DFT results

## bare TiC(100) vs. a-SiO2, σ(OH) = 4.1 nm⁻², initial uptake of HfCl4 with no inhibitor, partial pressure of the precursor: 10 Pa
transition-state theory on optB88-vdW//r2SCAN+rVV10 (no better than guessing on published processes) results
remark: r2SCAN+rVV10 missed its lab check on sticking probabilities; first steps on ideal surfaces, not a film's selectivity; one patch of a glass that a learned potential made; the slab has a lower form; this approach missed its lab check on selectivity; uptake on TiC(100) may be too high
base-10 logarithm of the TiC(100)-to-SiO2 uptake rate ratio at 150 °C: 0.0
base-10 logarithm of the TiC(100)-to-SiO2 uptake rate ratio at 250 °C: 0.0
base-10 logarithm of the TiC(100)-to-SiO2 uptake rate ratio at 350 °C: 0.1